1. CuSe$_2$Cl (space group P2$_1$/c), sheet, 3 layers: r2SCAN+D3(BJ) electron affinity 4.93 eV
2. Li3YAs2, (10-10) film, about 11 Å thick (on the ordered crystal's own axes): optB86b-vdW electron affinity 3.83 eV